Computed values

DD-r²SCAN gives C on O's site next to interstitial H in β-Ga2O3 in C2/m (on the O site with 3 Ga neighbours at a mean 1.91 Å, net spin 1 μB at charge 0 and 0 μB at charge -1) (remark: one charge is never the lowest (negative U); such values missed their lab check) a Franck–Condon energy EFC in final charge state 0, from the ground-state geometry of initial charge state -1 of 1.18 eV, a SHR in charge state 0, from the geometry of charge state -1 of 28, an effective phonon energy at charge 0, 0/-1 configuration coordinate of 37 meV, a Franck–Condon energy EFC in final charge state -1, from the ground-state geometry of initial charge state 0 of 1.24 eV, a SHR in charge state -1, from the geometry of charge state 0 of 28 and an effective phonon energy at charge -1, 0/-1 configuration coordinate of 39 meV.
HISS gives substitutional N on the O site (N_O) in anatase TiO2 (N↑ − N↓ equivalent to 2 μB at q = +3 and 1 μB at q = +2, higher-lying local minimum at q = +3) (remark: one charge is never the lowest (negative U); a lower electronic state was found; such values missed their lab check) a Franck–Condon energy EFC in final charge state +3, from the ground-state geometry of initial charge state +2 of 1.86 eV and a Franck–Condon energy EFC in final charge state +2, from the ground-state geometry of initial charge state +3 of 1.81 eV.
HSE06 predicts that N on Ge's site next to interstitial O in diamond-cubic Ge in Fd-3m (net spin 1 μB at charge 0 and 0 μB at charge -1) (remark: from an extrapolated curve; such values missed their lab check) has a Franck–Condon energy EFC in final charge state 0, from the ground-state geometry of initial charge state -1 of 0.36 eV and a SHR in charge state 0, from the geometry of charge state -1 of 24.
HISS predicts that a vacancy–Al defect pair (V_In–Al_Zn) in Ga1 In1 O4 Zn1 in No. 10 (cation-ordered structure, In site coordinated by 6 O, average distance 2.19 Å, total magnetic moment 1 μB for q = -1 and 0 μB for q = -2) (remark: such values missed their lab check) has a Franck–Condon energy EFC in final charge state -1, from the ground-state geometry of initial charge state -2 of 1.27 eV, a SHR in charge state -1, from the geometry of charge state -2 of 40, an effective phonon energy at charge -1, -1/-2 configuration coordinate of 28 meV, a Franck–Condon energy EFC in final charge state -2, from the ground-state geometry of initial charge state -1 of 1.38 eV, a SHR in charge state -2, from the geometry of charge state -1 of 38 and an effective phonon energy at charge -2, -1/-2 configuration coordinate of 33 meV.
r2SCAN predicts that substitutional Be on the Si site (Be_Si) in zinc blende SiC (spin magnetic moments of 2 and 1 μB in charge states 0 and -1, respectively) (remark: the spin is unsure; from an extrapolated curve; such values missed their lab check) has a Franck–Condon energy EFC in final charge state 0, from the ground-state geometry of initial charge state -1 of 0.21 eV and a SHR in charge state 0, from the geometry of charge state -1 of 4.2.
r2SCAN gives Ag on Sn's site in rutile SnO2 in P42/mnm (net spin 2 μB at charge -1 and 1 μB at charge -2) (remark: one charge would lose its carrier to a band; from an extrapolated curve; such values missed their lab check) a Franck–Condon energy EFC in final charge state -2, from the ground-state geometry of initial charge state -1 of 0.78 eV and a SHR in charge state -2, from the geometry of charge state -1 of 14.
HISS predicts that vanadium (V, which isn't a vacancy) on Ge's site in rutile GeO2 in P42/mnm (net spin 1 μB at charge 0 and 2 μB at charge -1) (remark: such values missed their lab check) has a Franck–Condon energy EFC in final charge state 0, from the ground-state geometry of initial charge state -1 of 0.98 eV, a SHR in charge state 0, from the geometry of charge state -1 of 12, an effective phonon energy at charge 0, 0/-1 configuration coordinate of 82 meV, a Franck–Condon energy EFC in final charge state -1, from the ground-state geometry of initial charge state 0 of 0.99 eV, a SHR in charge state -1, from the geometry of charge state 0 of 12 and an effective phonon energy at charge -1, 0/-1 configuration coordinate of 81 meV.
DD-RSH-CAM predicts that W on Sb's site in stibnite Sb2S3 in Pnma (on the 4c site with 5 S neighbours at a mean 2.70 Å) (remark: a charge may not be stable; unreliable, as a larger cell changes the relaxation energy greatly) has an E_rel (e⁻ capture at q = +2) of 0.28 eV and a mean phonon energy Eph for capture of an electron by the +2 charge state of 32 meV.
HSE06 gives a vacancy of B in BN in F-43m (net spin 1 μB at charge -2 and 0 μB at charge -3) (remark: such values missed their lab check) a Franck–Condon energy EFC in final charge state -2, from the ground-state geometry of initial charge state -3 of 0.49 eV, a SHR in charge state -2, from the geometry of charge state -3 of 4.0, an effective phonon energy at charge -2, -2/-3 configuration coordinate of 110 meV, a Franck–Condon energy EFC in final charge state -3, from the ground-state geometry of initial charge state -2 of 0.58 eV, a SHR in charge state -3, from the geometry of charge state -2 of 4.4 and an effective phonon energy at charge -3, -2/-3 configuration coordinate of 121 meV.
DD-r²SCAN predicts that substitutional P on the O site (P_O) in O1 Zn1 (spin magnetic moments of 1 and 0 μB in charge states +4 and +3, respectively) (remark: it has rearranged away from the named sites; one charge is never the lowest (negative U); the same atoms are lower as another defect; an unsure charge correction; such values missed their lab check) has a Franck–Condon energy EFC in final charge state +4, from the ground-state geometry of initial charge state +3 of 1.16 eV and a Franck–Condon energy EFC in final charge state +3, from the ground-state geometry of initial charge state +4 of 1.17 eV.
HISS gives a vacancy–vacancy defect pair (V_O–V_O) in Hf1 O4 Zr1 in No. 7 (Hf2Zr2-coordinated O site (⟨d⟩ 2.19 Å) and Hf2Zr2-coordinated O site (⟨d⟩ 2.19 Å), net magnetization 1 μB at charge -1, 0 μB at charge -2, charge -2 in a metastable form) (remark: one charge is never the lowest (negative U); such values missed their lab check) a Franck–Condon energy EFC in final charge state -1, from the ground-state geometry of initial charge state -2 of 0.70 eV, a SHR in charge state -1, from the geometry of charge state -2 of 18, an effective phonon energy at charge -1, -1/-2 configuration coordinate of 28 meV, a Franck–Condon energy EFC in final charge state -2, from the ground-state geometry of initial charge state -1 of 0.68 eV, a SHR in charge state -2, from the geometry of charge state -1 of 18 and an effective phonon energy at charge -2, -1/-2 configuration coordinate of 28 meV.
DD-r²SCAN predicts that a C–Pt defect pair (C_i–Pt_Si) in Si (N↑ − N↓ equivalent to 0 μB at q = 0 and 1 μB at q = -1, higher-lying local minimum at q = -1) (remark: the same atoms are lower as another defect; the spin is unsure; such values missed their lab check) has a Franck–Condon energy EFC in final charge state 0, from the ground-state geometry of initial charge state -1 of 0.06 eV, a SHR in charge state 0, from the geometry of charge state -1 of 2.5, an effective phonon energy at charge 0, 0/-1 configuration coordinate of 22 meV, a Franck–Condon energy EFC in final charge state -1, from the ground-state geometry of initial charge state 0 of 0.06 eV, a SHR in charge state -1, from the geometry of charge state 0 of 2.5 and an effective phonon energy at charge -1, 0/-1 configuration coordinate of 23 meV.
HISS gives Ni on Hf's site in HfSiO4 in I41/amd (net spin 3 μB at charge -1 and 2 μB at charge -2) (remark: such values missed their lab check) a Franck–Condon energy EFC in final charge state -1, from the ground-state geometry of initial charge state -2 of 0.93 eV, a SHR in charge state -1, from the geometry of charge state -2 of 16, an effective phonon energy at charge -1, -1/-2 configuration coordinate of 49 meV, a Franck–Condon energy EFC in final charge state -2, from the ground-state geometry of initial charge state -1 of 0.95 eV, a SHR in charge state -2, from the geometry of charge state -1 of 17 and an effective phonon energy at charge -2, -1/-2 configuration coordinate of 48 meV.
HSE06 predicts that substitutional Os on the Mg site (Os_Mg) in Mg1 O1 (spin magnetic moments of 0 and 1 μB in charge states 0 and -1, respectively) (remark: from an extrapolated curve; such values missed their lab check) has a Franck–Condon energy EFC in final charge state -1, from the ground-state geometry of initial charge state 0 of 1.78 eV and a SHR in charge state -1, from the geometry of charge state 0 of 30.
r2SCAN gives Si on Y's site in cubic Y2O3 in Ia-3 (on the Y site with 6 O neighbours at a mean 2.28 Å, net spin 0 μB at charge -1 and 1 μB at charge -2, in a metastable form at charge -1) (remark: it has rearranged away from the named sites; such values missed their lab check) a Franck–Condon energy EFC in final charge state -1, from the ground-state geometry of initial charge state -2 of 0.99 eV, a SHR in charge state -1, from the geometry of charge state -2 of 26, an effective phonon energy at charge -1, -1/-2 configuration coordinate of 32 meV, a Franck–Condon energy EFC in final charge state -2, from the ground-state geometry of initial charge state -1 of 0.98 eV, a SHR in charge state -2, from the geometry of charge state -1 of 25 and an effective phonon energy at charge -2, -1/-2 configuration coordinate of 32 meV.
r2SCAN predicts that substitutional W on the Hf site (W_Hf) in ferroelectric orthorhombic HfO2 (spin magnetic moments of 0 and 1 μB in charge states -4 and -5, respectively) (remark: one charge is never the lowest (negative U); an unsure charge correction; one charge would lose its carrier to a band; such values missed their lab check) has a Franck–Condon energy EFC in final charge state -4, from the ground-state geometry of initial charge state -5 of 0.91 eV, a SHR in charge state -4, from the geometry of charge state -5 of 29, an effective phonon energy at charge -4, -4/-5 configuration coordinate of 24 meV, an effective phonon energy at charge -5, -4/-5 configuration coordinate of 24 meV and an emission bandwidth at 0 K for hole capture by a center of charge -5 of 0.48 eV.